Computed values

Calculations on one N atom replacing one O atom in a-InGaZnO4 at a reduced density of 5.24 g/cm³ (threefold O site in the pristine host, with Ga at 1.82 Å and In at 2.15 and 2.19 Å) with HISS (remark: a learned potential made the glass; not checked against measurements, and a related check on crystals missed; one site in one model) yield an energy of the oxygen vacancy filling reaction with half a molecule of N2 (defect charge 0 unfilled and -1 filled, Fermi level at the conduction band minimum, negative if favoured) of -0.04 eV and an energy of the oxygen vacancy filling reaction with half a molecule of N2 (defect charge +2 unfilled and -1 filled, Fermi level at the conduction band minimum, negative if favoured) of -1.41 eV.